r2SCAN gives Ga2Ir2BaB (P4/mmm) a real part ε1 of the complex permittivity for 633 nm light of 6.7 and an imaginary part of the dielectric function at 633 nm of 17. r²SCAN+rVV10 predicts that ordered CoSe1.5S0.5 (C2/m) has a formation energy of -0.32 eV/atom. r2SCAN gives Pt6Sr2GeP (Pmmn) a volume-specific absorption cross-section σ_abs/V of a small sphere in H₂O (400–700 nm) of 20 μm²/μm³ and a volume-specific absorption cross-section σ_abs/V of a small sphere in H₂O (700–1350 nm) of 7.1 μm²/μm³. r²SCAN+U predicts that rubidium vanadyl phosphate (P2_12_12_1) has a formation energy relative to the convex hull of 22 meV per atom and a crystallographic density Dx of 3.26 g/cc. r2SCAN predicts that PtNiZr2 (P2_1/m) has an elastic tensor component C44 of 80.6 GPa, an elastic tensor component C55 of 31.1 GPa, an elastic tensor component C66 of 85.5 GPa, an elastic tensor component C15 of 25.1 GPa, an elastic tensor component C25 of -7.6 GPa and an elastic tensor component C35 of -11.8 GPa. r2SCAN gives Rh4Hf3Ge2Si2 (Immm) a lightness in the CIE L*a*b* color space of 76, a CIE a* of 0.00, a b* value of 0.00 and a C*ab of 1. r2SCAN predicts that the 119Sn Mössbauer spectrum of SnCuPt2 (P4/mmm) has a δIS (Sn, rel. to CaSnO3 or SnO2) of 1.34 mm/s, a Sn Mössbauer ΔEQ of 0.42 mm/s, a principal component of the electric field gradient at the tin site of -5.02 ×10²¹ V/m² and a (Vxx − Vyy)/Vzz at the Sn site of 0.00. r²SCAN+U gives RbIn2MoF8 (C2/m) a first-neighbor distance r(Mo–F) of 2.04 angstrom, a first-neighbor distance r(In–F) of 2.17 angstrom and a first-neighbor distance r(Rb–F) of 2.63 angstrom.